Simulation summary

diffusion of the pair of substitutional Cl and a vacancy on Al sites along the (112)[1-10] symmetric tilt grain boundary in θ-CuAl2 by DFT (PBEsol) (remark: not checked against measurements) -> defect formation energy at the boundary minus that of the same defect in bulk CuAl₂ -1.08 eV
hydroxylated monoclinic ZrO₂ (1̄11) facet with 4.5 μ-OH groups per nm², Si atom (bonded to 3 O and C) of intact adsorbed (3-aminopropyl)triethoxysilane, 0.75 nm⁻² coverage by r2SCAN+rVV10 (remark: a bond of the surface opens) -> smallest bonded Si–O distance 1.63 angstrom, d_max(Si–O) 1.64 angstrom, bond length d(Si-C) 1.86 angstrom, height z (z = 0 at the top heavy atom of the adsorbate-free surface) 3.5 angstrom
V_O near the a-Al₂O₃/a-SiO₂ interface, 0.5 Å into the amorphous SiO2 from interface 1, total charge 0, reaction: the O vacancy + H2 → 2 H on its cations by hybrid DFT (HSE06) (remark: one path at one site in one model; not checked against measurements) -> IS energy referenced to the separated reactants, neutral site and gas-phase H₂ 0.02 eV, transition-state energy relative to the isolated neutral site and gas-phase H₂ 2.46 eV, formation energy of the final state from the neutral site and gas-phase H₂ -0.29 eV
lithium-doped CdTe (F-43m) with a dopant concentration of 2.3×10²⁰ atoms/cm³ (1.56% of the cadmium replaced), neutral dopant repeated periodically, cell clamped at the dopant-free r2SCAN+rVV10 lattice, SO coupling ignored by DFT (r2SCAN) (remark: not checked against measurements) -> dopant scattering strength for holes 0.12 eV from the band edge at scattering vector 0.42 Å⁻¹, as rms matrix element times cell volume 27 eV Å³
Si3Ge (P-4m2) with Pb on 1.04% of the Si sites (3.8×10²⁰ cm⁻³), ordered alloy, periodic array of neutral dopants, site beside 2 Si and 2 Ge, at the undoped r2SCAN lattice, site symmetry mm2, no spin-orbit coupling by LAK on r2SCAN geometries (remark: not checked against measurements; another form is close in energy, and other methods may prefer it) -> ratio of doped to pristine conduction band velocity where EF would lie with one electron per dopant, corrected for the array's zone folding 0.99, Bloch character of the unfolded conduction band at the filling level for one electron per dopant atom 98 %, Pb-projected weight of the conduction band at the EF expected for one electron per dopant 0.7 %, pre-doping CB weight on the replaced atom at EF for 1 e⁻ per dopant 0.7 %
amorphous SiBCN with 8 at.% H (Si₂₈B₂₄N₅₄C₈H₁₀ model), reaction B-C + CH3OH → B-OCH3 + H-C of one molecule with one B-C bond, for cleavage of one typical B–C bond of length 1.6 Å, B center bound to 2 N and 1 C, departing C bound to 4 B, angles at C of 108°, 118° and 119° to the bond by PBE0-D3(BJ) on r2SCAN+rVV10 geometries (remark: not checked against measurements; the glass is a bond-switching model; this glass's gap and easiest reactions may be those of defects) -> relative energy ΔE of the reactant complex (free gas + empty glass = 0) -0.83 eV
zinc-blende AlAs [F-43m], O on As's site next to a vacancy of Al, in its lowest form at each charge by hybrid DFT (HSE06) (remark: the spin is unsure; not checked against measurements) -> CTL (0/-1) referenced to the valence band edge, cell volume changed hydrostatically by -1.5% 0.701 eV, CTL (0/-1) referenced to the valence band edge, cell volume changed hydrostatically by +1.5% 0.725 eV, defect level (0/-1) above Ev with +2% biaxial strain in the (001) plane, in the energetically preferred orientation 0.573 eV, defect level E(0/-1) − Ev in the most stable orientation, uniaxially stressed along [110] to -1% strain 0.646 eV, defect level E(0/-1) − Ev in the most stable orientation, uniaxially stressed along [110] to +1% strain 0.699 eV
otherwise hydrogen-terminated Ge(110) surface, reaction B(CH3)3(g) → B(CH3)2* + CH3* (dissociative adsorption) at two bonded surface atoms (bare Ge and bare Ge), periodic surface cell, 1.36 nm² by rev-vdW-DF2//r2SCAN+rVV10 (remark: not checked against measurements) -> precursor-state adsorption energy before reaction (negative = bound) -0.33 eV, product energy referenced to the separated reactants -0.77 eV